{"compound": "Ca2Cu6As5", "space_group": "I4/mmm", "method": "DFT-r2SCAN", "interband ε2 (3 eV)": 13, "interband ε2 (5 eV)": 8.0}
{"compound": "tetragonal Ag3PtMg4", "space_group": "P4/mmm", "method": "DFT-r2SCAN", "interband ε2 (3 eV)": 5.2, "interband ε2 (5 eV)": 3.7}
{"compound": "BiSbTe", "space_group": "Pnma", "method": "r2SCAN+rVV10", "interband ε2 (3 eV)": 25, "interband ε2 (5 eV)": 4.8}
{"compound": "cubic SnMnPd2", "space_group": "Fm-3m", "method": "DFT-r2SCAN", "interband ε2 (0.5 eV)": 17, "interband ε2 (0.75 eV)": 12, "interband ε2 (1 eV)": 8.9, "interband ε2 (1.25 eV)": 5.4, "interband ε2 (1.5 eV)": 9.4, "interband ε2 (2 eV)": 6.9}
{"compound": "tetragonal CuTmAs2", "space_group": "P4/nmm", "method": "DFT-r2SCAN", "interband ε2 (3 eV)": 13, "interband ε2 (5 eV)": 8.1}
{"compound": "tetragonal Sn2Zn2Ba", "space_group": "I4/mmm", "method": "DFT-r2SCAN", "interband ε2 (3 eV)": 16, "interband ε2 (5 eV)": 5.2}
{"compound": "cubic Sr4P3", "space_group": "I-43d", "method": "r2SCAN+rVV10", "interband ε2 (0.5 eV)": 22, "interband ε2 (0.75 eV)": 10, "interband ε2 (1 eV)": 7.0, "interband ε2 (1.25 eV)": 2.8, "interband ε2 (1.5 eV)": 0.66, "interband ε2 (2 eV)": 0.23}
{"compound": "orthorhombic AgPdBa3", "space_group": "Cmcm", "method": "DFT-r2SCAN", "interband ε2 (3 eV)": 5.8, "interband ε2 (5 eV)": 2.4}
{"compound": "orthorhombic Zn3Pt2RhZrY2", "space_group": "Amm2", "method": "DFT-r2SCAN", "interband ε2 (3 eV)": 14, "interband ε2 (5 eV)": 7.9}
{"compound": "NbMoCo6", "space_group": "P-6m2", "method": "DFT-r2SCAN", "interband ε2 (0.5 eV)": 49, "interband ε2 (0.75 eV)": 39, "interband ε2 (1 eV)": 42, "interband ε2 (1.25 eV)": 50, "interband ε2 (1.5 eV)": 55, "interband ε2 (2 eV)": 50}
{"compound": "HfTaTe4", "space_group": "P2/m", "method": "r2SCAN+rVV10", "interband ε2 (3 eV)": 5.6, "interband ε2 (5 eV)": 9.8}
{"compound": "Y3Ir2AuZn3", "space_group": "P-62m", "method": "DFT-r2SCAN", "interband ε2 (0.5 eV)": 81, "interband ε2 (0.75 eV)": 64, "interband ε2 (1 eV)": 42, "interband ε2 (1.25 eV)": 35, "interband ε2 (1.5 eV)": 31, "interband ε2 (2 eV)": 14}
{"compound": "IrPt2Zn4", "space_group": "Cmmm", "method": "DFT-r2SCAN", "interband ε2 (0.5 eV)": 67, "interband ε2 (0.75 eV)": 42, "interband ε2 (1 eV)": 41, "interband ε2 (1.25 eV)": 37, "interband ε2 (1.5 eV)": 26, "interband ε2 (2 eV)": 20}
{"compound": "CaZn2Ge2", "space_group": "C2/m", "method": "DFT-r2SCAN", "interband ε2 (0.5 eV)": 8.0, "interband ε2 (0.75 eV)": 15, "interband ε2 (1 eV)": 28, "interband ε2 (1.25 eV)": 29, "interband ε2 (1.5 eV)": 30, "interband ε2 (2 eV)": 30}
{"compound": "monoclinic Ag6F5", "space_group": "C2/m", "method": "DFT-r2SCAN", "interband ε2 (0.5 eV)": 0.00, "interband ε2 (0.75 eV)": 0.00, "interband ε2 (1 eV)": 0.25, "interband ε2 (1.25 eV)": 2.6, "interband ε2 (1.5 eV)": 2.8, "interband ε2 (2 eV)": 5.0}
{"compound": "La2MgPt3Zn4", "space_group": "P-4m2", "method": "DFT-r2SCAN", "interband ε2 (0.5 eV)": 76, "interband ε2 (0.75 eV)": 58, "interband ε2 (1 eV)": 47, "interband ε2 (1.25 eV)": 29, "interband ε2 (1.5 eV)": 23, "interband ε2 (2 eV)": 12}
{"compound": "rhombohedral IrV2N", "space_group": "R3m", "method": "DFT-r2SCAN", "interband ε2 (0.5 eV)": 89, "interband ε2 (0.75 eV)": 64, "interband ε2 (1 eV)": 50, "interband ε2 (1.25 eV)": 37, "interband ε2 (1.5 eV)": 40, "interband ε2 (2 eV)": 39}
{"compound": "YAu8In2", "space_group": "C2/m", "method": "DFT-r2SCAN", "interband ε2 (3 eV)": 9.4, "interband ε2 (5 eV)": 5.4}
{"compound": "cubic Pd4YSr", "space_group": "F-43m", "method": "DFT-r2SCAN", "interband ε2 (0.5 eV)": 31, "interband ε2 (0.75 eV)": 40, "interband ε2 (1 eV)": 44, "interband ε2 (1.25 eV)": 22, "interband ε2 (1.5 eV)": 30, "interband ε2 (2 eV)": 15}
{"compound": "tetragonal Co3Fe", "space_group": "I4/mmm", "method": "DFT-r2SCAN", "interband ε2 (3 eV)": 14, "interband ε2 (5 eV)": 4.6}
{"compound": "tetragonal GaMnCo2", "space_group": "P4/mmm", "method": "DFT-r2SCAN", "interband ε2 (0.5 eV)": 66, "interband ε2 (0.75 eV)": 38, "interband ε2 (1 eV)": 21, "interband ε2 (1.25 eV)": 16, "interband ε2 (1.5 eV)": 17, "interband ε2 (2 eV)": 18}
{"compound": "tetragonal Sn3Pt12Sc", "space_group": "P4/mmm", "method": "DFT-r2SCAN", "interband ε2 (0.5 eV)": 17, "interband ε2 (0.75 eV)": 23, "interband ε2 (1 eV)": 30, "interband ε2 (1.25 eV)": 37, "interband ε2 (1.5 eV)": 33, "interband ε2 (2 eV)": 40}
{"compound": "tetragonal Pd2RhYB", "space_group": "P4/mmm", "method": "DFT-r2SCAN", "interband ε2 (0.5 eV)": 29, "interband ε2 (0.75 eV)": 21, "interband ε2 (1 eV)": 12, "interband ε2 (1.25 eV)": 11, "interband ε2 (1.5 eV)": 14, "interband ε2 (2 eV)": 22}
{"compound": "monoclinic Ga2PtRh3", "space_group": "P2/m", "method": "DFT-r2SCAN", "interband ε2 (3 eV)": 13, "interband ε2 (5 eV)": 7.1}